PBEsol predicts that HfVCN [I41md] has a computed energy band gap of 0.00 eV.